Calculated properties

compound; symmetry; system; theory; remark; total energy relative to the calculation initialised with parallel magnetic moments [meV per Co atom]
Mg2CoCu3O6; Pm; spins up-up-down; DFT-LDA; doubtful; -0.777
orthorhombic Ir₃Co; Imm2, No. 44; magnetic ordering: UUD; hybrid DFT (HSE06); doubtful; -7.535
tetragonal Co₄Si; I4/m, No. 87; magnetic ordering: UUD; LDA (VWN); doubtful; 5.818
tetragonal Rh₂CoBi; I4/mmm, No. 139; spin spiral with a rotation angle of 120°; hybrid DFT (HSE06); doubtful; 85.29
hexagonal PdCo₃; P6₃/mmc, No. 194; 120-degree spin ordering; hybrid DFT (HSE06); doubtful; 324.1
cubic ordered Hf₀.₂₅Zr₀.₇₅CoPtIn; P-43m, No. 215; collinear uudd ordering; mBEEF; doubtful; -3.389
orthorhombic CoCu₃; Cmcm, No. 63; spin spiral with a rotation angle of 90°; hybrid DFT (HSE06); doubtful: the result may owe much to the strain of another method's geometry; -9.069
RuIr2Co; Pmmm; spins 120° spiral; DFT-LDA; doubtful; 10.91